| Crystal | Space group | Case | Theory | Remark | Result |
|---|---|---|---|---|---|
| aqueous cleavage of the Hf-O bond of Hf(OH)3-OY(OH)2(H2O) (a cluster model of doped or mixed HfO2) by OH⁻ | - | 3 further explicit waters, etchant at 1 mol/L, hydrolysis | ωB97M-V/SMD//B3LYP-D4 | this method missed its lab check; the metal has fewer neighbors than in many solids, so may react far more easily than its film; the metal may hold too few waters; ωB97M-V's barriers on metals are below measured ones; forms with a further bridge, which can be much lower, were left out | Gibbs energy barrier at 25 °C (largest rise from the reactants or any minimum reached first) 63.5 kJ/mol; log10 of the Eyring rate per bond in s⁻¹ (25 °C, 1 mol/L of etchant) 1.7 |
| ordered Hf0.5Zr0.5O2 | Pc | Ga substituting for Hf (GaHf), net spin 2 μB at charge +1 and 1 μB at charge 0, in a metastable form at charge +1 | DFT (r2SCAN) | the same atoms are lower as another defect; one charge would lose its carrier to a band; from an extrapolated curve; such values missed their lab check | relaxation energy (charge +1, from the geometry of charge 0) 0.57 eV; Huang Rhys factor (charge +1, from the geometry of charge 0) 19 |